Simulation summary

formula & symmetry & case & functional & remark & result \\
\hline
bare Ru(10-10) slab & - & reaction aniline → C6H6N* + H* (by C-H scission), supercell area of 0.92 nm² & r2SCAN+rVV10 & r2SCAN+rVV10's magnetism here may be an artefact & atoms-in-molecules (AIM) charge of the reacting C atom at the transition state -0.21 e; atoms-in-molecules (AIM) charge of the reacting H atom at the transition state -0.07 e \\
4H-SiC & P63mc & vacancy of C next to a vacancy of Si, 4H polytype, charge 0, spin 1, on the hexagonal site of Si and the quasi-cubic site of C, about Cs symmetry & r2SCAN on HSE06 geometries & the ground state is unsure & N↑ − N↓ summed over all C atoms 1.90 electrons; N↑ − N↓ summed over all Si atoms 0.10 electrons \\
a free-standing (-111) film of 6 cation layers cut from monoclinic (P21/c) HfO2 & - & bare & r2SCAN+rVV10 & this method missed its lab check & surface relaxation of the metal-layer spacing d_1,2 compared with the bulk crystal (first layer outermost, mean of both surfaces) 0.4 %; surface relaxation of the metal-layer spacing d_2,3 compared with the bulk crystal (first layer outermost, mean of both surfaces) 0.1 %; surface relaxation of the metal-layer spacing d_3,4 compared with the bulk crystal (first layer outermost, mean of both surfaces) 0.1 % \\
wurtzite GaN & P6_3mc, #186 & oxygen interstitial (O(i)), charge -1, spin 1/2, about Cs symmetry, nucleus: Ga with 4 N at 1.94 to 2.01 Å and 1 O at 2.11 Å, 1.94 Å from the atom with the most spin, mean of 2 alike & PBEsol on HSE06 geometries & this charge is never the stable one; the isotropic part lacks core polarization & ⁶⁹Ga isotropic hyperfine coupling -37.0 MHz; anisotropic part (A∥ − a_iso)/2 of the ⁶⁹Ga hyperfine interaction 2.26 MHz \\
amorphous SiO2 film surface with an areal OH density of 4.1/nm² & - & reaction O-H* + RuCpEt(CO)2 → O-RuEt(CO)2* + CpH (RuCpEt(CO)2 = dicarbonyl(cyclopentadienyl)(ethyl)ruthenium) at a full inhibitor layer of (dimethylamino)trimethylsilane (bound by SiMe3(NMe2) + H* → SiC3H9* + C2H7N; 2.8 per nm²), less one molecule per cell,, supercell area of 1.45 nm² & rev-vdW-DF2//r2SCAN+rVV10 & not checked against measurements; one patch of a glass that a learned potential made; the slab has a lower form & transition-state level, with the zero of energy at the separated reactants 1.22 eV; E_TS − E_IS, with the adsorbed state as initial state (IS) 1.89 eV; ΔE‡ shift of the TS level by the inhibitor (inhibited − uninhibited, best site on each) 0.78 eV; adsorbed-product state energy with respect to the isolated reactants 0.82 eV; reaction energy from the separated reactants to the separated products 1.51 eV \\
gas-phase reaction AlHCl2 → AlCl2 + H & - & - & a collision-limit estimate on CCSD(T)//PBE0-D3(BJ) & not checked against measurements & log10(k∞,max/s⁻¹) at 200 °C -22.4; log10(k∞,max/s⁻¹) at 300 °C -15.6; log10(k∞,max/s⁻¹) at 400 °C -10.8 \\
H/Si0.5Ge0.5(100)-(2×1) (two H per dimer, one on each atom) & - & reaction Ge-H* + HfCl4 → Ge-Cl* + HfHCl3, supercell area 1.22 nm², p_gas = 10 Pa & transition-state theory on ωB97M-V//r2SCAN+rVV10 & r2SCAN+rVV10 missed its lab check on sticking probabilities; one random arrangement of the alloy; with estimated vibrations & log10 of the net turnover frequency in s⁻¹ at 150 °C, neglecting competing reactions -10.0; log10 of the net turnover frequency in s⁻¹ at 250 °C, neglecting competing reactions -7.9; log10 of the net turnover frequency in s⁻¹ at 350 °C, neglecting competing reactions -6.6; log10 of the net turnover frequency in s⁻¹ at 450 °C, neglecting competing reactions -5.7 \\
saturated AlN(10-10) with one Al–NH2 bond per topmost Al and one N–H bond per topmost N & - & band of the symmetric N-H stretch of weakly hydrogen-bonded NH2 bonded to Al (4 modes per cell) at the reacting site before the step N-H* + Hf(NMe2)4 → N-Hf(NMe2)3* + HNMe2, simulation cell of 0.9 nm² & GGA-PBEsol & not checked against measurements; rough, from few k-points & I_IR per cell (in-plane, x + y) 820 km/mol \\
surface reaction C5H5* + O* → cyclo[CCHCHCHCH]* + OH* over Mo(110) & - & - & optB88-vdW//rev-vdW-DF2 & the same calculation in rev-vdW-DF2 missed its lab check & E_act vs. separately adsorbed reactants 1.55 eV \\
carbon dangling bond with three silicon back bonds near the interface between SiO2 and the polar surfaces of 4H-SiC & - & 1.0 Å into the 4H-SiC from interface 2, the C face, (000-1), of 4H-SiC against SiO2, Fermi level at the VBM of 4H-SiC, against H2 molecules & r2SCAN meta-GGA & one site in one model; not checked against measurements & E^f (q = 0), H-passivated site as reference 2.08 eV; E^f (q = -1), H-passivated site as reference 3.45 eV \\
Hf(CH3)2* → Hf(CH2)(CH3)* + H* on Hf/N-terminated HfN(100) & - & - & r2SCAN+rVV10//rev-vdW-DF2 & the same calculation in rev-vdW-DF2 missed its lab check; the program warned about an electronic state; the barrier may be too low, as DFT didn't follow the whole path & activation barrier relative to the adsorbed reactant 0.72 eV \\
beta-Si3N4 & P6_3/m, #176 & yttrium-for-silicon substitution (YSi), charge 0, spin 1/2, about Cs symmetry, nucleus: N with 2 Si at 1.73 Å and 1 Y at 2.17 Å, with the most spin & DD-PBE0 on HSE06 geometries & - & isotropic hyperfine parameter A_iso of ¹⁴N 21.4 MHz; ¹⁴N anisotropic hyperfine constant b (A∥ = a + 2b) 33.8 MHz; ¹⁴N quadrupole coupling constant e²qQ/h 4.92 MHz; atomic spin population (Voronoi partitioning) 0.691 electrons \\
gas-phase dissociative ionization e⁻ + ZrEtCl → ZrEt + Cl⁺ + 2 e⁻ & - & - & r2SCAN-D4//ωB97X-D3(BJ) & not checked against measurements; a ground state's spin is unsure & thermodynamic threshold energy at 0 K 18.50 eV \\
MoF6 on bare alpha-Al2O3(0001) & - & intact molecule, surface coverage 0.73 nm^-2 & r2SCAN+rVV10 & partly dissociated, with a bond stretched by over 18%; at best metastable, as a reacted form is lower in r2SCAN+rVV10; a bond of the surface opens & deformation energy of the substrate 3.83 eV; adsorbate preparation energy 4.40 eV; ΔE_int of the deformed adsorbate and slab -10.55 eV; E_ads,nl (nonlocal dispersion part of the adsorption energy) -0.34 eV \\
orthorhombic Si2N2O & Cmc2_1, #36 & vacancy on the silicon sublattice (VSi), net magnetization 1 μB (q = -1), 0 μB (q = -2), metastable geometry for q = -2 & HISS & one charge is never the lowest (negative U); such values missed their lab check & PL FWHM (0 K, electron capture, initial charge -1) 0.75 eV; 0 K emission peak width (FWHM) for capture of a VBM hole by the -2 charge state 0.73 eV \\
cubic TiN & Fm-3m, #225 & isotropic in-plane tensile strain, (110) orientation, out-of-plane lattice spacing optimized & RPBE & - & true stress averaged over the two in-plane directions at ε_biax = 0.8% 4.35 GPa; true stress averaged over the two in-plane directions at ε_biax = 2% 10.3 GPa; true stress averaged over the two in-plane directions at ε_biax = 4% 19.0 GPa; true stress averaged over the two in-plane directions at ε_biax = 6% 26.4 GPa; true stress averaged over the two in-plane directions at ε_biax = 8% 32.9 GPa \\
an extra Ga atom in phosphosilicate glass with one P to eight Si & - & charge 0, mean over cells' lowest sites & HSE06 on r2SCAN geometries & not checked against measurements; the glass is a bond-switching model & solution energy referenced to the isolated Ga atom -0.23 eV \\
cubic GaAs & - & gold-for-gallium substitution (AuGa), q = -2, n_def = 1 × 10²⁰ cm⁻³, no scattering by free carriers & r2SCAN + T-matrix and Boltzmann transport & this method missed its lab check on dopants that give free carriers; the defect's scattering is probably a little low & average phonon-defect scattering rate at 0.5 THz 0.081 ns⁻¹; average phonon-defect scattering rate at 1 THz 12 ns⁻¹; average phonon-defect scattering rate at 1.5 THz 38 ns⁻¹; average phonon-defect scattering rate at 2 THz 40 ns⁻¹; average phonon-defect scattering rate at 3 THz 63 ns⁻¹; average phonon-defect scattering rate at 4 THz 16 ns⁻¹ \\
H-terminated Si0.25Ge0.75(001)-(2×1) apart from the reaction site, pseudomorphically strained to Si (−3.0%) & - & reaction Si2H6(g) → SiH3* + SiH3* (dissociative adsorption) at the two atoms of one dimer (bare Si and bare Si), surface supercell of 2.36 nm² & r2SCAN+rVV10 & one random arrangement of the alloy & zero-point vibrational contribution to the activation energy out of the adsorbed precursor state 0.01 eV; ΔZPE of the transition state relative to the separated reactants 0.03 eV; ΔZPE_ads before reaction 0.02 eV; ΔZPE of reaction (separated reactants → product) 0.04 eV \\
amorphous In-Ga-Zn oxide (In:Ga:Zn = 1:3:6) & - & Zn atom (bonded to 4 O; 3.79 Å from the defect) at an O vacancy (charge 0; the missing O was bonded to 1 Ga and 2 Zn; nearest metals Ga at 1.5 Å, Zn at 1.6 Å, Zn at 2.6 Å, Ga at 2.9 Å and Zn at 3.7 Å) & HSE06 on r2SCAN geometries & such values missed their lab check; a learned potential made the glass; includes a lasting rearrangement of the glass; the sign means little, as η is near 1 & ⁶⁷Zn quadrupolar coupling constant C_Q -39.4 MHz \\
intermediate of the gas-phase ligand exchange TiCpCl3 + Al(CH3)3 → Ti(CH3)CpCl2 + Al(CH3)2Cl & - & in the singlet state, with the new bonds and those yet to be cleaved & ωB97X-D3(BJ) & - & Al–Cl distance (bond formed in the reaction) 2.24 Å; MBO(Al–Cl) for the bond formed during the reaction 0.61 \\
otherwise Cl-covered Si(001)-2×1 & - & reaction GaCl3(g) → GaCl2* + Cl* (dissociative adsorption) at the two atoms of one dimer (bare Si and bare Si), 2.36 nm² cell & r2SCAN+rVV10 & not checked against measurements & reactant adsorption energy (negative if bound) -1.10 eV; ΔE_rxn from the separated reactants to the product -2.44 eV \\
antipolar Pbca ZrO2 co-doped with 3.12% La on the cation sublattice and 1.56% F on the anion sublattice & - & σ = 0, single SQS configuration, Zr31LaO63F & DFT-LDA & not checked against measurements & energy above the polar orthorhombic phase (Pca2_1) -12.7 meV per formula unit \\
W 4-mer on monolayer hexagonal BN & - & non-reacted adsorption configuration & r2SCAN+rVV10 in VASP & this method missed its lab check; the flat form isn't level & energy of the heaped or upright form less the flat-lying form -0.05 eV \\
gaseous CF3COOH & - & name: trifluoroacetic acid & B2GP-PLYP-D3(BJ)//ωB97X-D3(BJ) & - & IE_v 12.07 eV; first adiabatic ionization energy 11.55 eV \\
tetragonal W2N & I4_1/amd, #141 & Ta(i) migration & optB86b-vdW on r2SCAN geometries & not checked against measurements; the host's order may not be its lowest; a lower path may be missing & diffusion barrier along [100] 1.16 eV; migration energy for three-dimensional diffusion 1.69 eV; transition-state solution energy of Ta, highest saddle, vs. elemental bulk Ta 8.54 eV; E_m for the direct interstitial mechanism, solute never residing on a host site 0.72 eV \\
CsCl-type TiRe & - & (110) surface orientation, [001] transport direction, no grain boundaries, purely diffuse surface scattering & r2SCAN + a Boltzmann size-effect model & not checked against measurements; its bulk resistivity comes from a calculation that missed its lab check & ρ(295 K) of a square wire, w = h = 5 nm 19.3 uOhm cm; ρ(295 K) of a square wire, w = h = 10 nm 12.8 uOhm cm; ρ(295 K) of a square wire, w = h = 20 nm 9.49 uOhm cm \\
pre-reactive complex of MoOCl3 and BH3 in their gas-phase addition to form MoH(BH2O)Cl3 & - & in the doublet electronic state & ωB97X-D3(BJ) & - & interatomic distance R(B-H) for the bond cleaved during the reaction 1.31 Å; Mayer bond index of the B-H bond that the reaction cleaves 0.55; Mo–H distance (bond formed in the reaction) 1.85 Å; MBO(Mo–H) for the bond formed during the reaction 0.40; B–O distance (bond formed in the reaction) 3.38 Å; MBO(B–O) for the bond formed during the reaction 0.00 \\
orthorhombic Ba3Hg10In & Immm, #71 & relaxed using the r2SCAN functional, a the shortest axis and c the longest & r2SCAN + spin-orbit coupling & - & ρ₀λ product along a (constant mean free path approximation) 25.7 ×10⁻¹⁶ Ω m²; product of bulk resistivity and electron mean free path for current along b, with constant mean free path 50.7 ×10⁻¹⁶ Ω m²; product of bulk resistivity and electron mean free path for current along c, with constant mean free path 32.6 ×10⁻¹⁶ Ω m²; ratio λ/⟨σ⟩ of mean free path to direction-averaged conductivity (constant λ) 33.6 ×10⁻¹⁶ Ω m² \\
single H atom inserted into amorphous Ru50Ta50 & - & average over simulation cells, lowest-energy site half occupied, in equilibrium with H2 treated as an ideal gas & r2SCAN meta-GGA & this method missed its lab check on diffusion barriers; a learned potential made the glass & base-10 logarithm of the gas pressure in bar at 25 °C -3.0; base-10 logarithm of the gas pressure in bar at 100 °C -1.0; base-10 logarithm of the gas pressure in bar at 400 °C 2.6 \\
amorphous InGaZnO4 & - & O atom (bonded to 1 In, 1 Ga and 1 Zn; 3.57 Å from the defect) at an O vacancy holding one H (charge +1; as H on metal; the missing O was bonded to 1 In, 1 Ga and 2 Zn; nearest metals Ga at 1.9 Å, Zn at 2.3 Å, Zn at 2.4 Å, In at 2.5 Å and Zn at 3.2 Å) & r2SCAN meta-GGA & such values missed their lab check; a learned potential made the glass; the sign means little, as η is near 1 & C_Q(¹⁷O) 4.86 MHz; quadrupolar asymmetry parameter η_Q 0.94 \\
amorphous multicomponent oxide with In, Ga and Zn cations in a mole ratio of 2:2:1 & - & O atom (neighbours In at 2.08 Å (which has 5 O), In at 2.13 Å (5 O), In at 2.13 Å (6 O)), quenched structure 1, no defects, broadening of 1 eV, energy axis shifted so the ZnO peak matches experiment & r2SCAN with a full core hole & such values missed their lab check; a learned potential made the glass & O K-edge absorption onset at a cross section of 0.25 Mb 531.06 eV; center of mass of the O K-edge XAS spectrum between 528 and 548 eV 538.26 eV; 1st peak energy in O K-XANES (of 2 peaks) 532.4 eV; energy of the 2nd of 2 maxima in the oxygen K-edge X-ray absorption spectrum 536.9 eV \\